Simulation summary

formula & theory & remark & binding energy of the complex (neutral defects, energy cost of separating the pair) [eV] \\
\hline
Sn on B's site beside O on N's site in free-standing monolayer h-BN & rev-vdW-DF2 & depends on the cell's size; not checked against measurements & 5.11 \\